Formula, Space group, Case, Functional, Remark, Result
Cu3Rh, #67, P = 6 GPa, r2SCAN, -, electronic DOS in a window of about ±0.2 eV centered on the Fermi energy 0.652 states/eV per atom
Nb2Se3Te, -, "2D sheet, isotropic in-plane strain of +3%", PW91, -, electronic DOS in a window of about ±0.2 eV centered on the Fermi energy 0.870 states/eV per atom
AlNbTiC, #187, [0001] axis strained uniaxially by +3%, PBE, -, electronic DOS in a window of about ±0.2 eV centered on the Fermi energy 0.340 states/eV per atom
GaInNSb, #156, -, PBEsol, -, electronic DOS in a window of about ±0.2 eV centered on the Fermi energy 0.202 states/eV per atom
Y2LiSi2, #127, -, PBE, -, electronic DOS in a window of about ±0.2 eV centered on the Fermi energy 0.618 states/eV per atom; isotropic shear modulus μ (Hill approximation) 47.66 GPa; Hill-averaged Young's modulus 116.1 GPa; C11 101.8 GPa; C12 39.77 GPa; C13 54.83 GPa
AuTe2I, #51, -, r2SCAN, doubtful, electronic DOS in a window of about ±0.2 eV centered on the Fermi energy 0.094 states/eV per atom
PtIrMo6, #200, -, PW91, -, electronic DOS in a window of about ±0.2 eV centered on the Fermi energy 1.212 states/eV per atom
In3Au3Co2, #156, [0001] axis strained uniaxially by -1.5%, r2SCAN+rVV10, -, electronic DOS in a window of about ±0.2 eV centered on the Fermi energy 0.508 states/eV per atom; near-E_F spin polarization -24.79 %; maximum spin magnetic moment on a single atom 2.051 μB
Hf4ZrN5, #139, -, r2SCAN, -, electronic DOS in a window of about ±0.2 eV centered on the Fermi energy 0.289 states/eV per atom
SnRh2Ir, #139, [001] axis strained uniaxially by +3.6%, PBE, -, electronic DOS in a window of about ±0.2 eV centered on the Fermi energy 1.217 states/eV per atom; average electron speed at the Fermi level 2.187 10⁵ m/s; elastic strain energy 12.95 meV per atom; stress along the uniaxial loading direction (positive for tension) 7.229 GPa
AlZn, #166, using the CdAl cell parameters, PW91, -, electronic DOS in a window of about ±0.2 eV centered on the Fermi energy 0.412 states/eV per atom; average electron speed at the Fermi level 12.52 10⁵ m/s
MnZr3, #65, using the Ti3Mn cell parameters, PBEsol, -, electronic DOS in a window of about ±0.2 eV centered on the Fermi energy 1.062 states/eV per atom; average electron speed at the Fermi level 3.565 10⁵ m/s
Au3Sn, P-6m2, -, LDA, -, electronic DOS in a window of about ±0.2 eV centered on the Fermi energy 0.315 states/eV per atom; average electron speed at the Fermi level 11.35 10⁵ m/s
GaAlCu6, #25, using the Cu6AlSn cell parameters, PW91, -, electronic DOS in a window of about ±0.2 eV centered on the Fermi energy 0.337 states/eV per atom
Hf2Ti3B2C3, Cm, +1% biaxial strain in the (010) plane, PBE, -, "electronic DOS in a window of about ±0.2 eV centered on the Fermi energy 0.312 states/eV per atom; elastic strain energy 3.163 meV per atom; average in-plane normal stress (+ tensile, − compressive) 4.690 GPa"
Ti3HfN4, #12, "ε_biax = +4.5% in the (001) plane, all other strains zero", PBE, -, "electronic DOS in a window of about ±0.2 eV centered on the Fermi energy 0.510 states/eV per atom; elastic strain energy 72.99 meV per atom; average in-plane normal stress (+ tensile, − compressive) 22.93 GPa"
SnPb, #119, -, LDA (VWN), -, electronic DOS in a window of about ±0.2 eV centered on the Fermi energy 0.587 states/eV per atom; average electron speed at the Fermi level 11.73 10⁵ m/s
Eu2CrMnAs4, Imm2, -, PBE, doubtful, electronic DOS in a window of about ±0.2 eV centered on the Fermi energy 0.912 states/eV per atom; near-E_F spin polarization 7.88 %
AlB2-type NbB2, P6/mmm, -1.2% biaxial strain in the (0001) plane, PBEsol, -, "electronic DOS in a window of about ±0.2 eV centered on the Fermi energy 0.334 states/eV per atom; average electron speed at the Fermi level 8.482 10⁵ m/s; elastic strain energy 4.906 meV per atom; average in-plane normal stress (+ tensile, − compressive) -7.254 GPa"
PtTiSiGe, #26, (001) plane strained biaxially by +4.5%, LDA, -, electronic DOS in a window of about ±0.2 eV centered on the Fermi energy 0.609 states/eV per atom
InCuNiCo, #216, -, RPBE, -, electronic DOS in a window of about ±0.2 eV centered on the Fermi energy 1.422 states/eV per atom; average electron speed at the Fermi level 2.361 10⁵ m/s; near-E_F spin polarization -68.96 %; maximum spin magnetic moment on a single atom 1.404 μB
TiSe2 (titanium diselenide), -, "2D sheet, using the TiS2 cell parameters", PBE, -, electronic DOS in a window of about ±0.2 eV centered on the Fermi energy 0.344 states/eV per atom
MoSnTe4, #10, -, r2SCAN+rVV10, -, electronic DOS in a window of about ±0.2 eV centered on the Fermi energy 0.587 states/eV per atom
Sn2Mn3Mo3, #6, -, LDA, -, electronic DOS in a window of about ±0.2 eV centered on the Fermi energy 0.848 states/eV per atom